Computed values

rev-vdW-DF2 run on the transition state for diffusion of F into the Ru(0001) surface, 1.7 F atoms/nm², between its most stable site on the surface and that 2.15 to 4.3 Å deep finished: vertical position of F above the clean surface's outermost atoms = -2.07 Å, shortest d(F–Ru) = 1.88 Å, Bader effective charge of F = -0.67 e
transition-state theory on rev-vdW-DF2//r2SCAN+rVV10 run on amorphous Al2O3 with 7.2 OH per nm², MoCl5 adsorbed on a full inhibitor layer of iodoethane (bound by EtI + H* → C2H5* + HI; 4.5 per nm²), less one molecule per cell,, 1.11 nm² cell (remark: not checked against measurements; a better pose may have been missed; one patch of a glass that a learned potential made; the slab has a lower form; with estimated vibrations) finished: Arrhenius activation energy of molecular desorption at 400 °C = 0.47 eV, log10 of the rate coefficient for molecular desorption in s⁻¹ at 250 °C = 12.0, log10 of the rate coefficient for molecular desorption in s⁻¹ at 400 °C = 13.0
HSE06 ΔSCF on r2SCAN geometries run on monoclinic InGaZnO₄ (space group P2/m), Hf_In-Oᵢ, Ga and Zn ordered in rows, charge +1, on the In site with 6 O at 2.17 to 2.23 Å and the O site with 1 Ga at 1.94 Å and 3 In at 2.21 to 2.23 Å, atom: Hf with 7 O at 2.07 to 2.35 Å, part of the defect (remark: such values missed their lab check, which had only other elements; the frozen core may make Hf's shifts 10 to 20% too large) finished: Hf 4f core-level shift with respect to Hf_Ga in the +1 charge state = 0.22 eV
DFT (r2SCAN) run on monoclinic HfO2 (space group P21/c), Al on Hf's site finished: nearest-neighbor Al-O distance (charge state 0) = 1.86 Å, Al dopant offset from the lattice site at q = 0 = 0.35 Å
optB88-vdW//r2SCAN+rVV10 run on a-Si₃N₄ surface bearing 4.3 NH₂ groups and 4.3 NH groups per nm², full inhibitor layer of isopropanol (bound by iPrOH → C3H7O* + H*, opening a bond of the surface), 1.16 nm² cell, 1.7 molecules per nm² (remark: r2SCAN+rVV10 missed its lab check on layers' densities and losses; one more molecule would fit; one patch of a glass that a learned potential made; sensitive to the site; the slab has a lower form; this layer may not form) finished: mean energy of reaction per molecule = -1.73 eV, reaction energy for returning the most weakly bound molecule to the layer = -1.67 eV
ωB97M-V//r2SCAN+rVV10 run on Cl-terminated α-cristobalite SiO₂(101) (4.9 Cl/nm²), full inhibitor layer of aniline (bound by aniline + Cl* → C6H6N* + HCl), 1.63 nm² cell, 4.9 molecules per nm² (remark: r2SCAN+rVV10 missed its lab check on layers' densities and losses; this layer may not form) finished: mean energy of reaction per molecule = -0.16 eV, reaction energy for returning the most weakly bound molecule to the layer = -0.31 eV
binary-encounter-Bethe (BEB) theory on Hartree-Fock orbitals with an ωB97M-V threshold run on gaseous SiF3(dmae), name: (2-dimethylaminoethoxy)trifluorosilane (remark: not checked against measurements) finished: Maxwell-averaged electron ionisation rate coefficient ⟨σv⟩ at Te = 2 eV = 1.2e-16 m³/s, Maxwell-averaged electron ionisation rate coefficient ⟨σv⟩ at Te = 3 eV = 1.3e-15 m³/s, Maxwell-averaged electron ionisation rate coefficient ⟨σv⟩ at Te = 5 eV = 1.2e-14 m³/s, Maxwell-averaged electron ionisation rate coefficient ⟨σv⟩ at Te = 10 eV = 8.4e-14 m³/s
CCSD(T)//ωB97X-D3(BJ) run on gaseous SiF2Cl2, name: dichlorodifluorosilane (remark: not checked against measurements) finished: VDE of the anion = 2.73 eV
rev-vdW-DF2//r2SCAN+rVV10 run on Cl-terminated Si(111) with one Cl per top-layer Si atom, etch step F(g) → F (on its neighbour Si), with the surface's Si-Si parted (the first reaction of F• near the Si-Si back bond of (*Si)2SiCl2; once the site has reacted with 1 Cl2), 1.15 nm² cell (remark: not checked against measurements; an adsorbed atom starts beneath the surface; includes the strain of a crowded layer) finished: reaction energy from the separated reactants to the product = -3.73 eV
r2SCAN+rVV10 run on ZnMe2 adsorbed on bare CoSi2(111), ending in a Si-Co-Si trilayer, coverage 0.91 per nm², intact (remark: at best metastable, as a reacted form is lower in r2SCAN+rVV10) finished: shortest Zn-Si bond length between adsorbate and surface = 2.97 Å, largest change in Zn-C bond length on adsorption = 0.014 Å
HSE06 ΔSCF run on SiO₂ on polar GaN surfaces, Ga atom (bonded to 1 H at 1.74 Å and 4 N at 1.97 to 2.08 Å; bonded to the added H; 1.2 Å into the GaN from the interface at the N face (000-1) of GaN) at interstitial H (charge -1; 2.0 Å into the GaN from the interface at the N face (000-1) of GaN) in a stack (remark: atoms' shifts narrowly missed their lab check; one small model of the interface) finished: XPS binding-energy shift of Ga 2p from the same atom's defect-free value = -0.82 eV
r2SCAN ΔSCF on r2SCAN+rVV10 geometries run on bare Mo(110), surface Mo atom (bonded to 10 Mo, and to Si and C of the adsorbate; 0.1 Å above the adsorbate-free surface's top heavy atom) beside the adsorbed product of the step SiMe3* → SiMe2* + Me* (earlier: SiMe3(NMe2) dissociates at its bond to NMe2), coverage 0.89 per nm² (remark: its lab check passed, but had no case like this; the product may have lower forms) finished: Fermi-referenced Mo 3d5/2 XPS binding energy calibrated to a single measured peak = 227.75 eV, XPS chemical shift of Mo 3d5/2 from the substrate component = -0.15 eV, Mo 3d5/2 CLS in the initial-state approximation, relative to the substrate peak = -0.02 eV, relaxation contribution to the Mo 3d5/2 chemical shift with respect to the substrate peak = -0.13 eV